First-principles data

triclinic C$_{23}$H$_{28}$NO$_{3}$P (space group #1); r2SCAN+rVV10; electrons per atom (filled shells, O 2p) 4.6; band centre from the valence band top (filled shells, O 2p) -4.22 eV; electrons per atom (filled shells, N 2p) 3.6; band centre from the valence band top (filled shells, N 2p) -5.83 eV
tetragonal C$_{12}$H$_{16}$AgBF$_{4}$N$_{4}$O$_{2}$ (space group #81); r2SCAN+rVV10; mean electron mass 7.20 electron masses
cubic EuF$_{6}$Rh (space group #225); HSE06; calculated least direct gap 2.34 eV
trigonal Bi$_{7}$Zr$_{10}$ (space group #162); r²SCAN; unscreened plasma energy of free electrons 2.11 eV; least unscreened plasma energy over polarisations 1.94 eV; lowest plasmon 16.96 eV; plasmonic quality −ε1/ε2 at 633 nm 0.02; sunlight absorbed by an opaque piece 46 %; daylight through a 10 nm film 28 %
Li2PdP4O12 (space group P-1); r²SCAN; energy above hull 0.0 meV/atom; cohesive energy 5.07 eV/atom; density 3.12 g/cm³
rhombohedral HgI$_{2}$Sn (space group #160); r2SCAN+rVV10; band centre from the valence band top (filled shells, I 5p) -2.74 eV
cubic AuCuInPd (space group #216); r²SCAN; plasma frequency 8.40 eV; rms Fermi velocity 11.8 ×10⁵ m/s; resistivity times mean free path 8.20 ×10⁻¹⁶ Ω m²
orthorhombic O$_{7}$SnTi$_{2}$Zn$_{2}$ (space group #63); HSE06; calculated band gap 3.52 eV
DyZn3P3 (space group P63/mmc); r2SCAN shifted to the HSE06 gap; refractive index at long wavelengths 3.32; electronic permittivity 11.0; refractive index at 589 nm 4.10; birefringence at long wavelengths 0.038; birefringence at 589 nm 0.037; onset of direct absorption at 1 per μm 2.08 eV
Zn12Sn (space group I4/mmm); r²SCAN; electrons per atom (filled shells, Zn 3d) 10; band centre from the Fermi level (filled shells, Zn 3d) -7.92 eV; electrons per atom (filled shells, Sn 5s) 2.0; band centre from the Fermi level (filled shells, Sn 5s) -7.00 eV; electrons per atom (filled shells, Sn 5p) 3.3; band centre from the Fermi level (filled shells, Sn 5p) -3.74 eV
La5Ge2C2 (space group Pbam); r²SCAN; elastic constant (C44) 40.8 GPa; elastic constant (C55) 39.5 GPa; elastic constant (C66) 21.3 GPa
tetragonal InPt$_{2}$Ti$_{2}$ (space group #136); r²SCAN; states at the Fermi level per eV per atom of its element (Ti 3d) 0.97; states at the Fermi level per eV per atom of its element (Pt 5d) 0.17; states at the Fermi level per eV per atom of its element (In 5s) 0.025; states at the Fermi level per eV per atom of its element (In 5p) 0.32